We ran r2SCAN meta-GGA on HfTaNb2C4 [P2/m] and found that its real part of the relative permittivity at 633 nm is -2.6 and its ε″(633 nm) is 8.7. We ran r2SCAN meta-GGA on InAgPdSc [F-43m, #216] and found that its real part of the relative permittivity at 633 nm is -4.7 and its ε″(633 nm) is 7.8.